hybrid DFT (HSE06) predicts that a defect pair of an O vacancy defect and an Al-on-Ti substitution in rutile titanium dioxide (charge 0, spin 1/2, about C1 symmetry, nucleus: Ti with 6 O at 1.91 to 2.01 Å, 3.54 Å from the atom with the most spin) (remark: hardly checked against measurements for such a metal; much of the isotropic part may be the PAW potential's error; the orbital term is left out, and may be large) has a principal ⁴⁷Ti hyperfine value (smallest in size) of -2.97 MHz, a principal ⁴⁷Ti hyperfine value (middle in size) of -3.26 MHz, a principal ⁴⁷Ti hyperfine value (largest in size) of -4.78 MHz and a core-polarization part of the isotropic ⁴⁷Ti hyperfine coupling of 1.38 MHz.